{"compound": "SbSe", "space_group": "P-3m1, trigonal", "method": "r2SCAN with spin-orbit coupling", "E_inv (r2SCAN, negative for inverted bands) [eV]": -0.15}
{"compound": "Fe5RuBe4Si6", "space_group": "I4/mmm", "method": "r2SCAN with spin-orbit coupling", "E_inv (r2SCAN, negative for inverted bands) [eV]": -0.10}
{"compound": "Fe3Al4Si", "space_group": "P4/mmm, tetragonal", "method": "r2SCAN with spin-orbit coupling", "E_inv (r2SCAN, negative for inverted bands) [eV]": 0.11}
{"compound": "HgCdTe2", "space_group": "Cmmm", "method": "r2SCAN with spin-orbit coupling", "E_inv (r2SCAN, negative for inverted bands) [eV]": 0.19}